Computed values

compound  system  theory  remark  result
surface reaction RuH₂(PF₃)₄* → RuH(PF₃)₄* + H* on aluminum-terminated RuAl(100) precovered with 2.5 CH₃/nm²  slab area 1.61 × 10⁻¹⁴ cm² per cell  rev-vdW-DF2  this method missed its lab check on clean surfaces' barriers; an adsorbed state may be short-lived; only an estimate, as no saddle converged  activation barrier from the adsorbed reactant 0.08 eV
CH₃CHC(ads) → CH₂CHC(ads) + H(ads) on the Rh(100) surface  -  RPBE//rev-vdW-DF2  -  activation barrier from the adsorbed reactant 0.71 eV
the reaction SiBrCH3* → SiCH3* + Br* on Si-terminated Mo5Si3(110)  -  RPBE//rev-vdW-DF2  -  activation barrier from the adsorbed reactant 0.57 eV
reaction Ni(EtCp)2* → Ni(cyclo[C(CHCH3)CHCHCHCH])(EtCp)* + H* on Al/Ni-terminated NiAl(110) precovered with 2.4 (EtCp) per nm²  slab area 1.64 × 10⁻¹⁴ cm² per cell  optB88-vdW//rev-vdW-DF2  the same calculation in rev-vdW-DF2 missed its lab check on clean surfaces' barriers; the barrier may be too high, as the path starts above the reactants' lowest state; the layer rearranges into a higher form than its reference, and a lower one may exist; the search may have missed a lower arrangement of the layer  activation barrier from the adsorbed reactant 1.79 eV; energy of the transition state relative to the gas-phase reactant 0.59 eV; energy of the transition state less that on the clean surface, both relative to the gas 0.78 eV
reaction Cu(hfac)(vtms)* → Cu(hfac)* + vtms* on Al-terminated θ-CuAl2(001) precovered with 13.7 H per nm²  1.83 nm² cell, hfac: hexafluoroacetylacetonate, vtms: vinyltrimethylsilane, SiC5H12  rev-vdW-DF2  this method missed its lab check on clean surfaces' barriers; the surface itself rearranges; the layer rearranges into a higher form than its reference, and a lower one may exist; it may split as it lands; the barrier may be far too high, as the path may not begin at the reactant's lowest pose; the saddle has no imaginary mode on a rigid slab; may include a further rebuilding of the surface; further bonds break past the saddle  activation barrier from the adsorbed reactant 1.34 eV
reaction Ir(CH2CHCHCH2)(Cp)* → Ir(cyclo[CCHCHCHCH])(CH2CHCHCH2)* + H* on Ir(111) precovered with 1.9 (Cp) per nm²  slab area 1.61 × 10⁻¹⁴ cm² per cell  r²SCAN+rVV10//rev-vdW-DF2  the same calculation in rev-vdW-DF2 missed its lab check on clean surfaces' barriers; the layer has a lower arrangement that the search missed  activation barrier from the adsorbed reactant 0.24 eV
CoH(PF₃)₄* → Co(PF₃)₄* + H* on Co/Si-terminated CoSi₂(110)  -  RPBE//rev-vdW-DF2  the reactant is unbound in this method, so this means little  activation barrier from the adsorbed reactant 1.01 eV
reaction Rh(CH2CHCH2)(CO)2* → Rh(CO)2* + CH2CHCH2* on Si-terminated MnP-type RhSi(011) (axes b < a < c) precovered with 3.8 CH2CHCH2 per nm²  slab area 1.58 × 10⁻¹⁴ cm² per cell  rev-vdW-DF2  this method missed its lab check on clean surfaces' barriers; the layer has a lower arrangement that the search missed; the saddle has no imaginary mode on a rigid slab; the surface itself rearranges  activation barrier from the adsorbed reactant 0.45 eV; energy of the transition state less that on the clean surface, both relative to the gas 1.41 eV
the reaction Si2Cl6* → 2 SiCl3* on Si-terminated tetragonal MoSi2(112) precovered with 3.2 N(CH3)2 per nm²  1.24 nm² cell  optB88-vdW//rev-vdW-DF2  the same calculation in rev-vdW-DF2 missed its lab check on clean surfaces' barriers; DFT didn't follow the whole path; further bonds break past the saddle  activation barrier from the adsorbed reactant 1.65 eV; energy of the transition state relative to the gas-phase reactant 0.84 eV
reaction CH₃CH₂I* → CH₃CHI* + H* on Ru(0001) precovered with 1.3 DMBD per nm²  1.59 nm² cell, dmbd: 2,3-dimethylbutadiene  rev-vdW-DF2  this method missed its lab check on clean surfaces' barriers; only an estimate, as no saddle converged; further bonds break past the saddle; the top lies below the separated reactants or products  activation barrier from the adsorbed reactant 0.65 eV; reverse activation barrier from the separately adsorbed products -0.79 eV
HfH(NH₂)Cl₂* → HfH(NH₂)Cl* + Cl* on Hf/N-terminated HfN(100)  -  optB88-vdW//rev-vdW-DF2  the same calculation in rev-vdW-DF2 missed its lab check  activation barrier from the adsorbed reactant 0.89 eV
reaction AlH3(N(CH3)3)* → AlH2(N(CH3)3)* + H* on Al/Rh-terminated RhAl(110) precovered with 11.9 F per nm²  slab area 1.01 × 10⁻¹⁴ cm² per cell  optB88-vdW//rev-vdW-DF2  the same calculation in rev-vdW-DF2 missed its lab check on clean surfaces' barriers; the surface itself rearranges; the layer rearranges into a lower form than its reference; an adsorbed state may be short-lived; it may split as it lands; the layer has a lower arrangement that the search missed; the saddle has no imaginary mode on a rigid slab; counts from the reactant's rearranged layer; may include a further rebuilding of the surface; the saddle is mainly another motion than the bond's breaking  activation barrier from the adsorbed reactant 0.25 eV
NiCl₂* → NiCl* + Cl* on Si-terminated NiSi₂(111) with 8.7 Cl nm⁻² preadsorbed  slab area 1.15 × 10⁻¹⁴ cm² per cell  r²SCAN+rVV10//rev-vdW-DF2  the same calculation in rev-vdW-DF2 missed its lab check on clean surfaces' barriers; the surface itself rearranges; the saddle has no imaginary mode on a rigid slab  activation barrier from the adsorbed reactant 0.62 eV
elementary step *N₂H₄ → 2 *NH₂ on Mo(321) in the presence of 2.7 preadsorbed CH₂CHCH₂ species per nm²  slab area 1.11 × 10⁻¹⁴ cm² per cell  RPBE//rev-vdW-DF2  the layer rearranges into a higher form than its reference, and a lower one may exist  activation barrier from the adsorbed reactant 0.10 eV
reaction AlH3(N(CH3)3)* → AlH3* + N(CH3)3* on Al/Sc-terminated Al3Sc(111) precovered with 6.9 Cl per nm²  slab area 1.16 × 10⁻¹⁴ cm² per cell  rev-vdW-DF2  this method missed its lab check on clean surfaces' barriers; an adsorbed state may be short-lived; it may split as it lands; only an estimate, as no saddle converged  activation barrier from the adsorbed reactant 0.72 eV
Ni(PF₃)₄* → Ni(PF₃)₃* + PF₃* on Ni/Si-terminated NiSi(111) with 2.6 Si/nm² preadsorbed  slab area 1.54 × 10⁻¹⁴ cm² per cell  r²SCAN+rVV10//rev-vdW-DF2  the same calculation in rev-vdW-DF2 missed its lab check on clean surfaces' barriers  activation barrier from the adsorbed reactant 1.17 eV; energy of the transition state relative to the gas-phase reactant 0.54 eV